DFT results

According to HSE06, a substitutional Pt impurity at the Si site in beta-Si3N4 (N↑ − N↓ equivalent to 1 μB at q = -1 and 0 μB at q = -2) (remark: the spin is unsure; such energies were too low in their lab check) has a vertical emission energy if radiative (electron capture at charge -1) of 1.75 eV, a vertical photoionization energy (electron release from charge -2) of 3.48 eV, a vertical emission energy if radiative (hole capture at charge -2) of 2.29 eV and a vertical photoionization energy (hole release from charge -1) of 4.02 eV. According to DD-r2SCAN, a substitutional Ru impurity at the Hf site in monoclinic HfO2 in P21/c, monoclinic (N↑ − N↓ equivalent to 1 μB at q = -1 and 0 μB at q = -2) (remark: such values missed their lab check) has a vertical emission energy if radiative (electron capture at charge -1) of 1.04 eV and a vertical photoionization energy (electron release from charge -2) of 2.94 eV. At the HSE06 level, a substitutional Rh impurity in Si (N↑ − N↓ equivalent to 1 μB at q = 0 and 0 μB at q = -1) (remark: such energies were too low in their lab check) shows a vertical emission energy if radiative (electron capture at charge 0) of 0.07 eV, a vertical photoionization energy (electron release from charge -1) of 0.45 eV, a vertical emission energy if radiative (hole capture at charge -1) of 0.69 eV and a vertical photoionization energy (hole release from charge 0) of 1.07 eV. At the DD-r2SCAN level, interstitial Mo in 4H-SiC in P63mc, hexagonal (N↑ − N↓ equivalent to 2 μB at q = +2 and 1 μB at q = +1) (remark: the spin is unsure; such values missed their lab check) shows a vertical emission energy if radiative (electron capture at charge +2) of 2.18 eV, a vertical photoionization energy (electron release from charge +1) of 2.79 eV, a vertical emission energy if radiative (hole capture at charge +1) of 0.71 eV and a vertical photoionization energy (hole release from charge +2) of 1.32 eV. According to HSE06, interstitial C in α-quartz SiO2 in P3221, trigonal (N↑ − N↓ equivalent to 0 μB at q = +2 and 1 μB at q = +1) (remark: the same atoms are lower as another defect; one charge is never the lowest (negative U); such energies were too low in their lab check) has a vertical emission energy if radiative (electron capture at charge +2) of 2.44 eV and a vertical photoionization energy (hole release from charge +2) of 5.39 eV.